| Crystal | System | Method | Remark | Result |
|---|---|---|---|---|
| bare β-Si3N4(0001) | C atom (bonded to H and 3 F) of intact adsorbed CHF3, coverage 0.67 per nm² | r2SCAN+rVV10 | the surface is metastable, as it has a lower form; at best metastable, as a reacted form is lower | C–H bond length 1.09 angstrom; shortest C-F bond distance 1.29 angstrom; longest C–F bond 1.57 angstrom; vertical distance above the highest heavy atom of the adsorbate-free surface 1.8 angstrom |
| clean (101)-oriented anatase-type TiO2 surface | C atom (bonded to H, 2 C and Co; one of 5 alike) of intact adsorbed CoCp(CO)2, θ = 0.86 nm⁻² | r2SCAN+rVV10 | - | C–H bond length 1.08 angstrom; minimum bond distance r_min(C–C) 1.41 angstrom; maximum C–C bond length 1.44 angstrom; C–Co bond length 2.10 angstrom; vertical distance above the highest heavy atom of the adsorbate-free surface 2.7 angstrom |
| hydroxylated wurtzite ZnO(0001) with a bridging OH density of 5.6 × 10¹⁴ cm⁻² | C atom (in C2H7O3Sn; bonded to 3 H and O; one of 2 alike) of the adsorbed product of the step O-Sn(OMe)3* + H2O → O-Sn(OH)(OMe)2* + MeOH (earlier: Sn(OMe)4 monomer binds at O-H and loses OMe as MeOH), θ = 0.92 nm⁻² | r2SCAN+rVV10 | the slab has an unscreened polarization field; the product may have lower forms | C–H bond length 1.10 angstrom; C–O bond length 1.40 angstrom; vertical distance above the highest heavy atom of the adsorbate-free surface 2.0 angstrom |
| hydroxylated α-cristobalite SiO2(101) (single silanols, 4.9 OH/nm²) | C atom (in CH5O3Si; bonded to 3 H and Si) of the adsorbed product of the step O-SiH2Me* + O3 → O-SiHMe(OOOH)* (earlier: SiH3Me binds at O-H and loses H as H2), θ = 0.61 nm⁻² | r2SCAN+rVV10 | the product may have lower forms | C–H bond length 1.09 angstrom; C–Si bond length 1.84 angstrom; vertical distance above the highest heavy atom of the adsorbate-free surface 1.4 angstrom |
| hydroxylated α-Al2O3(0001), with 15.3 bridging OH per nm² | C atom (in C4H10O2Si; bonded to 3 H and C; one of 2 alike) of the adsorbed product of the step O-H* + O-Si(OEt)3* → (O)2Si(OEt)2* + EtOH (earlier: Si(OEt)4 binds at O-H and loses OEt as EtOH), coverage 0.73 per nm² | r2SCAN+rVV10 | the product may have lower forms | C–H bond length 1.09 angstrom; C-C bond distance 1.51 angstrom; vertical distance above the highest heavy atom of the adsorbate-free surface 3.3 angstrom |
| pristine Si0.5Ge0.5(100) with buckled dimers in a p(2×2) arrangement | C atom (bonded to 3 H and Si; one of 6 alike) of intact adsorbed SiMe3(NHSiMe3), θ = 0.82 nm⁻² | r2SCAN+rVV10 | one random arrangement of the alloy | C–H bond length 1.09 angstrom; C–Si bond length 1.87 angstrom; vertical distance above the highest heavy atom of the adsorbate-free surface 3.1 angstrom |